With PBE+D3, we obtain for the (11-20) facet of In2NAs (space group P3m1) (7.7 Å film) an ionization potential (IP) of 4.90 eV. Calculations on the (111) facet of cubic Ag2O (space group Pn-3m) (8.1 Å film) with DFT-PBEsol yield an ionization potential (IP) of 5.13 eV. With DFT-PBE, we obtain for the (001) facet of LiInO2 (space group I41/amd) (9.5 Å film) an ionization potential (IP) of 5.22 eV. Calculations on the (11-20) facet of InGaNAs (space group R3m) (7.4 Å film) with r2SCAN+D3(BJ) yield an ionization potential (IP) of 4.77 eV.